DFT results

Q: What does r²SCAN on r²SCAN+rVV10 geometries give for one HF molecule in amorphous SiO2 of low density (at one cell's bottleneck, in a ring of 11 Si and 11 O atoms, centred 2.4 Å from the nearest atom of the undisturbed glass, closest contact H to O 1.67 Å) (remark: not checked against measurements; the glass is a bond-switching model; one of the path's saddles is unconfirmed, so the barrier may be too low)?
A: The E<sub>a</sub> for permeation (highest transition state on the easiest route through the glass vs. the free gas) is -0.03 eV and the migration barrier from the lowest-energy site to the highest saddle point on the most favorable path through the glass is 0.33 eV.

Task: estimate the r²SCAN+rVV10 result for one Ar atom in amorphous Si<sub>42</sub>C<sub>10</sub>O<sub>64</sub> cell representing H-free SiOC with 9 at.% C (bottleneck of one cell, ring = 9 Si + 9 O, d(bottleneck center–nearest atom) = 2.46 Å in the unperturbed host, guest–host d<sub>min</sub> = 2.61 Å for Ar···O) (remark: not checked against measurements; the glass is a bond-switching model).
Answer: E<sub>a</sub> for permeation (highest transition state on the easiest route through the glass vs. the free gas) 0.52 eV, migration barrier from the lowest-energy site to the highest saddle point on the most favorable path through the glass 0.79 eV and ZPE correction to the permeation barrier 0.02 eV

Q: What does r²SCAN+rVV10 give for one Cl2 molecule in amorphous-phase Si<sub>4</sub>O<sub>5</sub>N<sub>2</sub> (at the migration bottleneck of one glass model, inside a ring with 8 Si, 2 N and 6 O members, centred 1.82 Å from the nearest atom before gas insertion, tightest contact 2.64 Å from guest Cl to host O) (remark: not checked against measurements; a learned potential made the glass; for the intact gas, which may also react with the glass)?
A: The E<sub>a</sub> for permeation (highest transition state on the easiest route through the glass vs. the free gas) is 1.90 eV, the migration barrier from the lowest-energy site to the highest saddle point on the most favorable path through the glass is 1.88 eV and the ZPE correction to the permeation barrier is 0.04 eV.

Q: What does PBE0-D3(BJ) on r²SCAN+rVV10 geometries give for one CO2 molecule in amorphous SiOCN with 11% H (modelled as Si40O40N18C10H14) (at one cell's bottleneck, in a ring of 8 Si, 1 C, 2 N and 5 O atoms, centred 2.17 Å from the nearest atom of the undisturbed glass, closest contact C to H 2.35 Å) (remark: not checked against measurements; the glass is a bond-switching model; for the intact gas, which may also react with the glass)?
A: The E<sub>a</sub> for permeation (highest transition state on the easiest route through the glass vs. the free gas) is 0.04 eV and the migration barrier from the lowest-energy site to the highest saddle point on the most favorable path through the glass is 0.48 eV.

Q: What does rev-vdW-DF2 on r²SCAN+rVV10 geometries give for one N2 molecule in hydrogen-containing amorphous carbon (36 at.% H, cell formula C<sub>96</sub>H<sub>54</sub>) (at the bottleneck in one periodic cell, closest contact 1.89 Å between N of the gas and H of the glass, opening centred 1.81 Å from the nearest atom of the undisturbed structure) (remark: not checked against measurements; the glass is a bond-switching model; for the intact gas, which may also react with the glass)?
A: The E<sub>a</sub> for permeation (highest transition state on the easiest route through the glass vs. the free gas) is 1.31 eV and the migration barrier from the lowest-energy site to the highest saddle point on the most favorable path through the glass is 1.61 eV.

Q: What does r²SCAN+rVV10 give for one CO2 molecule in organosilicate glass (SiCOH) with one methyl group to each Si (modelled as Si22C22O33H66) (at one cell's bottleneck, centred 1.48 Å from the nearest atom of the undisturbed glass, closest contact O to H 2.48 Å) (remark: not checked against measurements; the glass is a bond-switching model)?
A: The E<sub>a</sub> for permeation (highest transition state on the easiest route through the glass vs. the free gas) is 0.03 eV, the migration barrier from the lowest-energy site to the highest saddle point on the most favorable path through the glass is 0.42 eV and the ZPE correction to the permeation barrier is 0.03 eV.

Task: estimate the PBE0-D3(BJ) on r²SCAN+rVV10 geometries result for one CH4 molecule in OSG network (SiCOH) of composition Si<sub>27</sub>C<sub>18</sub>O<sub>45</sub>H<sub>54</sub> with 1.5 silicon atoms per CH3 group (at one supercell's bottleneck, with a closest H–H contact of 2.23 Å and its centre 2.17 Å from the nearest atom of the empty host) (remark: not checked against measurements; the glass is a bond-switching model).
Answer: E<sub>a</sub> for permeation (highest transition state on the easiest route through the glass vs. the free gas) 0.14 eV and migration barrier from the lowest-energy site to the highest saddle point on the most favorable path through the glass 0.41 eV

Task: estimate the r²SCAN on r²SCAN+rVV10 geometries result for one H2O molecule in phosphosilicate glass (PSG) with P:Si = 1:8 (Si<sub>32</sub>P<sub>4</sub>O<sub>74</sub> model) (at the migration bottleneck of one glass model, inside a ring with 9 Si, 2 P and 11 O members, centred 1.54 Å from the nearest atom before gas insertion, tightest contact 1.61 Å from guest H to host O) (remark: not checked against measurements; the glass is a bond-switching model).
Answer: E<sub>a</sub> for permeation (highest transition state on the easiest route through the glass vs. the free gas) 0.41 eV and migration barrier from the lowest-energy site to the highest saddle point on the most favorable path through the glass 0.79 eV

Task: estimate the r²SCAN on r²SCAN+rVV10 geometries result for one triplet O2 molecule in H<sub>12</sub>Si<sub>108</sub> model of a-Si:H with 10% H (at the bottleneck in one periodic cell, closest contact 2.11 Å between O of the gas and H of the glass, opening centred 1.32 Å from the nearest atom of the undisturbed structure) (remark: not checked against measurements; a learned potential made the glass; the search can miss sites where the gas takes an electron or reacts; for the intact gas, which may also react with the glass; the gas reacts beyond the saddle; another electronic state may be lower).
Answer: E<sub>a</sub> for permeation (highest transition state on the easiest route through the glass vs. the free gas) 1.44 eV and migration barrier from the lowest-energy site to the highest saddle point on the most favorable path through the glass 1.26 eV

Task: estimate the r²SCAN on r²SCAN+rVV10 geometries result for one H2 molecule in a-SiOₓ (x = 1.75, Si<sub>40</sub>O<sub>70</sub> model) (remark: not checked against measurements; the glass is a bond-switching model).
Answer: 5-cell median of the bottleneck energy on the easiest permeation path through the glass, relative to the permeant in vacuum 0.47 eV and migration barrier from the lowest-energy site to the highest saddle point on the most favorable path through the glass, median across 5 simulation cells 0.52 eV

Q: What does rev-vdW-DF2 on r²SCAN+rVV10 geometries give for one H2 molecule in amorphous-phase MgSiO<sub>3</sub> (at the bottleneck of one cell, ring of 2 Mg, 2 Si and 4 O atoms, centered 1.8 Å from the nearest atom of the unperturbed glass, shortest H–Mg distance 1.86 Å) (remark: not checked against measurements; a learned potential made the glass; a lower path may be missing)?
A: The E<sub>a</sub> for permeation (highest transition state on the easiest route through the glass vs. the free gas) is 1.53 eV and the migration barrier from the lowest-energy site to the highest saddle point on the most favorable path through the glass is 1.61 eV.

Q: What does rev-vdW-DF2 on r²SCAN+rVV10 geometries give for one N2 molecule in amorphous-phase Ta<sub>2</sub>O<sub>5</sub> (bottleneck of one cell, ring = 6 Ta + 6 O, d(bottleneck center–nearest atom) = 1.48 Å in the unperturbed host, guest–host d<sub>min</sub> = 2.38 Å for N···O) (remark: not checked against measurements; a learned potential made the glass; bonds of the glass change; a lower path may be missing)?
A: The E<sub>a</sub> for permeation (highest transition state on the easiest route through the glass vs. the free gas) is 2.75 eV and the migration barrier from the lowest-energy site to the highest saddle point on the most favorable path through the glass is 2.51 eV.